{"compound": "ordered PbSnSeS0.5Te0.5", "space_group": "Pmmm", "method": "DFT-LDA", "highest Gamma-point phonon wavenumber of the calculated cell [1/cm]": 158.2}
{"compound": "CCl2In2", "space_group": "P-3m1", "method": "HSE", "average volume per atom [Å³/atom]": 21.4}
{"compound": "NbPt3", "space_group": "Pm-3m", "method": "GGA-PBEsol", "remark": "without LO-TO splitting", "highest optical phonon frequency at Γ [1/cm]": 168}
{"compound": "MoS4Zr", "space_group": "Pm", "system": "(001) biaxial strain, ε = +1.5%", "method": "rVV10", "remark": "without LO-TO splitting", "highest optical phonon frequency at Γ [1/cm]": 364}